Task: estimate the RPBE on r2SCAN+rVV10 geometries result for a shorted MIM capacitor with a wurtzite Al0.67Sc0.33N(0001) dielectric and Mo(110) electrodes (8 cation planes thick, ordered alloy with zigzag chains of the rarer cation, bcc Mo strained to fit the film, abrupt single-domain model, with Hf in place of all the outermost cations at its top interface, polarized toward the top interface) (remark: not checked against measurements).
Answer: electric field across the film thickness (negative when opposing the polarisation) 0.5 MV/cm

Task: estimate the HSE06 on r2SCAN geometries result for an H atom (neighbours In at 1.89 Å (which has 4 O), In at 2.09 Å (5 O); nearest O at 2.65 and 2.69 Å) at an O vacancy holding two H (charge +2; as one H on metal and a hydroxyl; the missing O was bonded to 4 In; nearest metals In at 2.2 Å, In at 2.2 Å, In at 2.5 Å, Zn at 3.0 Å and In at 3.1 Å) in amorphous In-Ga-Zn oxide (In:Ga:Zn = 2:1:3) (remark: such values missed their lab check, which had only other elements; a learned potential made the glass; includes a lasting rearrangement of the glass).
Answer: C_Q(²H) 0.053 MHz and EFG tensor asymmetry 0.08

Task: estimate the LC-ωPBE-D3(BJ)/SMD//B3LYP-D4 result for aqueous Hf-O scission with H2O2 as the etching species (no O-O cleavage, Hf(OH)3-OHf(OH)3 cluster for HfO2) (3 further explicit waters, etchant at 1 mol/L, a path on which the metal first binds the new group) (remark: this method missed its lab check; includes the metal's uptake of water; the metal may hold too few waters; forms with a further bridge, which can be much lower, were left out).
Answer: free energy of the pre-reaction complex with respect to the isolated reactants at 25 °C -84.3 kJ/mol, ΔG_TS1 relative to the sum of the isolated reactants (Hf–O bond making, T = 25 °C) -71.1 kJ/mol, Gibbs free energy of the first intermediate (bond intact, new non-water ligand on the metal) relative to the separated reactants at 25 °C -98.1 kJ/mol, Gibbs free energy of the second intermediate (bond intact, new non-water ligand on the metal) relative to the separated reactants at 25 °C -114.4 kJ/mol, G_rel of intermediate 3 (bond intact, new non-H2O ligand on metal, zero at separated reactants, 25 °C) -112.4 kJ/mol and Gibbs free energy change at 25 °C on going from the separated reactants to transition state 4 (breaking of the Hf-O bond) -57.0 kJ/mol

Q: What does r2SCAN molecular dynamics give for the recoil ejection of O from the surface of clean IrO2(110) surface (kick along the outward normal to the O atom, which has 2 O-Ir bonds to the surface and is outermost, 1.20 nm² cell at 0 K, one trajectory after a recoil of 5.914 eV)?
A: The force pulling the O atom back toward the surface at 6.71 fs is 4.69 eV/Å, the force pulling the O atom back toward the surface at 15.31 fs is 3.00 eV/Å, the force pulling the O atom back toward the surface at 27.45 fs is 1.67 eV/Å, the force pulling the O atom back toward the surface at 41.66 fs is 0.78 eV/Å and the force pulling the O atom back toward the surface at 65.66 fs is 0.28 eV/Å.

Q: What does r2SCAN meta-GGA give for AlN, layered hexagonal, buckling suppressed by constraint, cation-site dopants Ca (8.33%) and Ti (8.33%) (clamped to the wurtzite phase's (0001) plane at -1% biaxial strain, one quasi-random Al40Ca4Ti4N48 cell) (remark: the same calculation in HSE06 missed its lab check)?
A: The calculated VBM–CBM gap (counting any defect levels) is 1.34 eV.

Task: estimate the LAK on r2SCAN geometries result for Zr-doped GaN (P63mc, 2.78% of Ga sites substituted, 1.2×10²¹ cm⁻³) (periodic array of neutral dopants, at the undoped r2SCAN lattice, no spin-orbit coupling) (remark: the same calculation in HSE06 missed its lab check).
Answer: calculated change in Eg with doping (host-like valence edge to host-like conduction edge) 0.061 eV

Task: estimate the DFT-LDA result for La:ZrO2 in the antipolar Pbca phase, 6.25 cation% La, with compensating V_O on 1.56% of O sites (clamped to the polar phase's (001) plane at -3% biaxial strain, in its own lowest orientation, one quasi-random Zr30La2O63 cell) (remark: not checked against measurements).
Answer: calculated VBM–CBM gap (counting any defect levels) 3.48 eV

Task: estimate the HSE06 ΔSCF on r2SCAN+rVV10 geometries result for a surface Zn atom (bonded to 2 F and O, and to Cl of the adsorbate; 0.1 Å below the adsorbate-free surface's top heavy atom; one of 2 alike) beside reacted SiHCl3 (split into Cl2HSi (on O) and Cl (on Zn)) on wurtzite ZnO(10-10) fluorinated to 11.9 F/nm² (coverage 0.75 per nm²) (remark: its lab check passed, but had no case like this; the surface is metastable, as it has a lower form; other products may be lower).
Answer: EB(Zn 2p3/2) − EB(substrate Zn 2p3/2) 0.86 eV

Task: estimate the r2SCAN ΔSCF result for the La–Y complex (La_Al–Y_Al) in alpha-alumina (charge 0, atom: Y with 10 O at 2.04 to 3.06 Å, part of the defect) (remark: such values missed their lab check, which had only other elements).
Answer: Y 3d XPS chemical shift vs. Y on the Al site (q = 0) 0.09 eV, initial-state component of the Y 3d XPS chemical shift, referenced to yttrium substituting for aluminum in the 0 charge state 0.15 eV and core-hole screening contribution to the Y 3d binding-energy shift with respect to substitutional Y_Al with charge 0 -0.06 eV

Q: What does PBEsol (partly with r2SCAN force constants) + T-matrix and Boltzmann transport give for P on O's site in bixbyite In2O3 in Ia-3 (charge +3, P relaxed off the site, like an interstitial beside a vacancy, no free-carrier scattering, 1e20 defects/cm³) (remark: the same calculation in r2SCAN missed its lab check on dopants that give free carriers; the defect's scattering is probably a little low)?
A: The κL reduction at 300 K is 49 % and the Δ(1/κ) at 300 K is 75 m K/kW.

Task: estimate the rev-vdW-DF2 result for the band of the wag of SiH2 bonded to two Si (mixed with the twist of SiH2 bonded to two Si; one mode per cell) at the reacting site after the step Si2H6(g) → Si2H5* + H* (at the two atoms of one dimer (bare Si and bare Si)) on clean Si0.75Ge0.25(001)-2×1 (2.4 nm² cell) (remark: not checked against measurements; the product may have lower forms).
Answer: IIR per cell (E ⊥ surface) 2.0 km/mol

Task: estimate the harmonic transition-state theory on optB88-vdW//rev-vdW-DF2 result for the formation of Al(CH3)2* and CH3* from Al(CH3)3* on the (321) facet of Mo already carrying 7.2 CH3* per nm² (1.11 nm² cell) (remark: the same calculation in rev-vdW-DF2 missed its lab check on clean surfaces' barriers; it may split as it lands; the saddle has no imaginary mode on a rigid slab; the layer rearranges into a higher form than its reference, and a lower one may exist; the search may have missed a lower arrangement of the layer; may be too fast, as any rise to the separated fragments isn't counted).
Answer: log10 k_fwd (s⁻¹) at 200 °C -1.3, log10 k_fwd (s⁻¹) at 300 °C 0.6 and log10 k_fwd (s⁻¹) at 400 °C 1.9